Simulation summary

r2SCAN gives Pb4TeSe3 (R3m) a shear modulus (VRH average) of 16.06 GPa, a polycrystalline Young's modulus (Hill) of 41.61 GPa, a c11 of 68.22 GPa, a c12 of 23.57 GPa, a c13 of 23.67 GPa and a c33 of 38.57 GPa.

HSE06@PBE gives the (010) surface of SnGeN2 (Ima2) (11.5 Å film) a calculated band gap of 1.19 eV.

PBEsol predicts that the (11-20) surface plane of TaMoC2 (#187) (7.4-Å-thick slab) has an electron work function of 4.23 eV.

MACE-MPA-0 (machine-learned potential) predicts that a neutral Se vacancy in a sheet of HfSeTe (+2% equibiaxial in-plane strain on a 36-atom cell, with the pure elements as reservoirs) has a formation energy E_f of 3.10 eV.

PBE gives TiNiGe2 (#31) a mean density of states in a window of roughly ±0.2 eV centred on E_F of 0.415 states/eV per atom.

PBEsol gives the (110) surface plane of Fe2PtNi (#47) (6.4-Å-thick slab) a net magnetization of 1.69 μ_B/atom.

LDA predicts that InS (C2/m) has a reciprocal of the direction-averaged inverse hole effective mass of 0.290 m₀.

PET-MAD-S 1.6 (machine-learned potential) gives the (110) surface plane of Ta4SeS (#99) (4.7-Å-thick slab) a surface energy per unit area of 1.60 J m⁻².